At the GGA-PBEsol level, CoSeS (Pmn21) (spins ferromagnetic) shows a volume of 15 Å³/atom.
According to PBEsol+U+D3(BJ), SrCu₂O₂ (I4₁/amd) ((100) biaxial strain, ε∥ = +2%, ε⊥ = 0) has a calculated smallest direct gap of 1.878 eV. When unstrained SrCu2O2 (I41/amd) is measured, the band gap is 3.3 eV (298 K).
According to HSE06 hybrid DFT, Mn₂FeAl₅ (Amm2) has a density of states within about 0.4 eV of the Fermi level of 0.283 states/eV per atom, a spin polarisation near the Fermi level of -32.94 % and a largest spin moment on one atom of 3.327 μB.
At the HSE06 hybrid DFT level, VMoB₃ (Cmcm) (remark: doubtful: it includes the strain energy of another functional's geometry) shows an energy relative to the C2/m order of 39.79 meV/atom.
At the GGA-PBEsol level, NiAl₂S₄ (C2/m) shows a lattice constant a of 12.11 Å, a lattice constant b of 3.482 Å, a lattice constant c of 5.919 Å, a density of 3.587 g/cm³, a mean distance to the nearest neighbour of 2.350 Å and a β of the conventional cell of 116.6 °.
According to OFR2, PbSi5 (Fmm2) (at 2 GPa) has a density of states within about 0.4 eV of the Fermi level of 0.104 states/eV per atom.
At the HLE17 level, Ca₂HgO₂I₂ (C2/m) shows an onset of strong absorption (10 per μm) of 3.691 eV, a reflectance at 589 nm of 13.14 %, a refractive index at 589 nm of 2.137, an extinction coefficient at 589 nm of 0.000, a refractive index at 193 nm of 1.816 and an extinction coefficient at 193 nm of 1.658.
According to vdW-DF3-opt1, In5AlP3Sb3 (Amm2) has a density of states within about 0.4 eV of the Fermi level of 0.383 states/eV per atom.